Simulation summary

Task: estimate the HSE06 on r2SCAN geometries result for an H atom (of a hydroxyl; nearest O at 0.997 and 1.74 Å; its O has Zn at 2.01 Å (which has 4 O), Zn at 2.05 Å (4 O), In at 2.42 Å (5 O)) at an O vacancy holding two H (charge +2; as one H on metal and a hydroxyl; the missing O was bonded to 2 In and 2 Zn; nearest metals In at 2.1 Å, In at 2.2 Å, Zn at 2.6 Å, Zn at 3.1 Å and Zn at 3.2 Å) in amorphous InGaZnO_x (In/Ga/Zn molar ratio 2/1/3) (remark: such values missed their lab check, which had only other elements; a learned potential made the glass).
Answer: quadrupole coupling C_Q of ²H 0.202 MHz and field-gradient asymmetry η 0.02

Task: estimate the harmonic transition-state theory on RPBE//rev-vdW-DF2 result for the reaction Ru(dmbd)(CO)3* → Ru(dmbd)(CO)2* + CO* on Ru(0001) precovered with 7.5 CO per nm² (1.59 nm² cell, dmbd: 2,3-dimethylbutadiene) (remark: may be too fast, as any rise to the separated fragments isn't counted; the reactant is unbound in this method, so this means little).
Answer: log10 of the forward rate constant in s⁻¹ (200 °C) 12.1, log10 of the forward rate constant in s⁻¹ (300 °C) 12.3 and log10 of the forward rate constant in s⁻¹ (400 °C) 12.4

Task: estimate the r2SCAN on HSE06 geometries result for F on O's site next to interstitial H in HfO2 (Pca21) (charge -1, spin 1/2, on the O site with 3 Hf at a mean 2.10 Å, about C1 symmetry, nucleus: O with 3 Hf at 2.07 to 2.15 Å, 2.07 Å from the atom with the most spin) (remark: this charge is never the stable one; the electron may be partly the host's own).
Answer: quadrupole coupling eQVzz/h of ¹⁷O 1.72 MHz and net spin on the atom (in its Voronoi cell) 0.065 electrons

Q: What does rev-vdW-DF2 give for the reaction Al(C2H5)3* → Al(C2H5)2* + C2H5* on Al/Sc-terminated Al3Sc(111) precovered with 6.9 Cl per nm² (1.16 nm² of surface per periodic cell) (remark: this method missed its lab check on clean surfaces' barriers; the layer rearranges into a higher form than its reference, and a lower one may exist; it binds differently on the clean surface)?
A: The energy of the transition state less that on the clean surface, both relative to the gas is 0.85 eV.

Task: estimate the HSE06 ΔSCF on r2SCAN+rVV10 geometries result for a Cl atom (bonded to Si of the surface) of reacted ClF3 (split into Cl (on Si) and 3 × F (on Si)) on fluorine-passivated Si(100)-2×1 surface with a single F on every dimer atom (coverage = 0.85/nm2) (remark: not checked against measurements; other products may be lower).
Answer: core-level Cl 2p3/2 binding-energy shift (relative to Cl bonded to 3 F in gaseous ClF3) -7.36 eV

Task: estimate the transition-state theory on r2SCAN+rVV10 result for the reaction O-H* + AlH3(NMe3) → O-AlH2(NMe3)* + H2 (first ligand exchange) on α-cristobalite SiO2(101) surface with 4.9 single silanol groups/nm² (calculated in a cell of 1.63 square nanometers) (remark: this method missed its lab check on barriers).
Answer: log10 of the rate constant of crossing the barrier in s⁻¹ (from the adsorbed state, 300 °C) 8.1 and log10 of the rate constant of crossing the barrier in s⁻¹ (from the adsorbed state, 400 °C) 8.7

Q: What does HSE06 on r2SCAN+rVV10 geometries give for Pca2₁ HfO2 with 6.25% Nd on cation sites, compensated by vacancies on 1.56% of O sites (ε = -2% (biaxial), (001) film, Hf30Nd2O63 SQS supercell, uniform P reversal along the tetragonal-mediated path) (remark: not checked against measurements; the tetragonal structure is distorted)?
A: The switching barrier is 65.3 meV per formula unit.

Task: estimate the PBEsol on HSE06 geometries result for a Ni dopant on a Zn site in ZnO (zinc oxide) (charge 0, spin 1, about Cs symmetry, nucleus: O with 1 Ni at 1.97 Å and 3 Zn at 1.97 to 1.98 Å, 1.97 Å from the atom with the most spin).
Answer: isotropic ¹⁷O hyperfine coupling a -11.6 MHz, axial ¹⁷O hyperfine coupling b (A∥ = a + 2b) -9.00 MHz, quadrupole coupling eQVzz/h of ¹⁷O -1.43 MHz and net spin on the atom (in its Voronoi cell) 0.135 electrons